Calculated properties

| Crystal | Theory | Remark | log10(k∞,max/s⁻¹) at 200 °C | log10(k∞,max/s⁻¹) at 300 °C | log10(k∞,max/s⁻¹) at 400 °C |
|---|---|---|---|---|---|
| gas-phase reaction SiEtCl3 → SiEtCl2 + Cl | a collision-limit estimate on PBE0-D3(BJ) | not checked against measurements | -33.1 | -24.4 | -18.2 |
| gas-phase reaction Ti(GeH3)Cl3 → TiCl3 + GeH3 | a collision-limit estimate on PBE0-D3(BJ) | not checked against measurements | 1.2 | 4.2 | 6.2 |
| gas-phase reaction Mo(CO)5(PH3) → Mo(CO)4(PH3) + CO | a collision-limit estimate on ωB97M(2)//PBE0-D3(BJ) | not checked against measurements | -1.3 | 1.9 | 4.2 |
| gas-phase reaction PCl → P + Cl | a collision-limit estimate on ωB97M-V//PBE0-D3(BJ) | not checked against measurements; unsure, as CCSD(T) disagrees | -22.2 | -15.8 | -11.2 |
| the gas-phase reaction HfCl3(OH) → HfCl2(OH) + Cl | a collision-limit estimate on PBE0-D3(BJ) | not checked against measurements | -38.4 | -28.8 | -22.0 |
| the gas-phase reaction TaBr → Ta + Br | a collision-limit estimate on r²SCAN-D4//PBE0-D3(BJ) | not checked against measurements; spin-orbit coupling is treated only roughly; a ground state's spin is unsure | -26.5 | -19.3 | -14.3 |
| gas-phase reaction BiMe2(NEt2) → BiMe2 + NEt2 | a collision-limit estimate on ωB97M-V//PBE0-D3(BJ) | not checked against measurements | 0.9 | 4.1 | 6.4 |
| the gas-phase reaction Sn(NEt2)4 → Sn(NEt2)3 + NEt2 | a collision-limit estimate on r²SCAN-D4//PBE0-D3(BJ) | not checked against measurements | 0.9 | 4.5 | 6.9 |
| the gas-phase reaction [BH2Et]2 → 2 BH2Et | a collision-limit estimate on CCSD(T)//PBE0-D3(BJ) | not checked against measurements | 5.5 | 8.1 | 9.9 |
| the gas-phase reaction [PbF2]2 → 2 PbF2 | a collision-limit estimate on ωB97M(2)//PBE0-D3(BJ) | not checked against measurements | -1.0 | 2.3 | 4.6 |
| gas-phase reaction Ga(OtBu) → Ga + OtBu | a collision-limit estimate on CCSD(T)//PBE0-D3(BJ) | not checked against measurements | -29.1 | -21.2 | -15.6 |
| gas-phase reaction SnCl3(OtBu) → SnCl2(OtBu) + Cl | a collision-limit estimate on r²SCAN-D4//PBE0-D3(BJ) | not checked against measurements | -20.6 | -14.0 | -9.4 |